At the EAM (force field) level, Cu₂WTa (No. 6) shows a lowest ω_opt(Γ) (< 0 if imaginary) of 66.66 cm-1.
At the SevenNet-0 (machine-learned potential) level, Co2GaBiO6 (R3) (remark: not the ground state) shows a Hill-averaged shear modulus G_H of 48.25 GPa, a polycrystalline Young's modulus (Hill) of 129.4 GPa, a c11 of 217.8 GPa, a c12 of 119.5 GPa, a c13 of 94.67 GPa and a c33 of 177.6 GPa.
At the WC level, AuLaOS (No. 67) shows a m_h* (harmonic average over directions) of 0.303 m₀, a Hill-averaged shear modulus G_H of 32.04 GPa, a polycrystalline Young's modulus (Hill) of 85.78 GPa, a Poisson's ratio (Voigt–Reuss–Hill average) of 0.339 and a polycrystalline longitudinal sound velocity of 3.944 km s⁻¹.
According to HSE, Sc₂MgCSb (No. 123) has an E_f of -0.73 eV per atom.
At the MACE-MPA-0 (machine-learned potential) level, Zr₂Ti₂GeSi (No. 99) (remark: without LO-TO splitting) shows a highest-frequency Γ mode without LO–TO splitting of 341 cm-1.
At the GGA-PBEsol level, HgCd₂Mg₂SeTe₄ (No. 8) (-1% isotropic strain within the (010) plane) shows a calculated smallest valence-to-conduction band gap at the same k-point of 0.767 eV.
At the GGA-PBEsol level, Pb2GeSi7 (Imm2) shows a B_0 of 70 GPa.
According to MACE-MPA-0 (machine-learned potential), NbPt (P4/mmm) (remark: without LO-TO splitting) has a highest-frequency Γ mode without LO–TO splitting of 175 cm-1.
At the HISS level, FeLiCl₄ (No. 82) (remark: doubtful: it relaxed to a cell whose proportions differ from the given one's by over 8%) shows a B_0 of 3 GPa.
According to rVV10, TiMoS2Te2 (P3m1) (+3% shear strain between [11-20] and [0001]) has a calculated bandgap of 0.00 eV.
At the HSE level, Pd₄NbTi (No. 47) shows a calculated bandgap of 0.00 eV.
At the HSE level, YInSiGeO7 (P1) shows a max. Γ phonon freq. (computed cell) of 1025 cm-1 and a mixing enthalpy with respect to C2 YInGe₂O₇ and C2 YInSi₂O₇ of 5.548 meV atom⁻¹.